Simulation summary

| Formula | Case | Theory | Remark | Result |
|---|---|---|---|---|
| CFO/Rh(100) | - | r2SCAN+rVV10//rev-vdW-DF2 | the same calculation in rev-vdW-DF2 missed its lab check | formation energy (against H2O(g), CH4(g), HF(g) and H2(g)) 1.22 eV |
| CH2OH/Ru(0001) precovered with tmm at a density of 2.9 nm⁻² | 1.02 nm² cell, tmm: trimethylenemethane | r2SCAN+rVV10//rev-vdW-DF2 | the same calculation in rev-vdW-DF2 missed its lab check on clean surfaces | formation energy (against CH4(g), H2O(g) and H2(g)) 1.48 eV; change in adsorption energy from the clean surface (positive if weaker) 0.74 eV |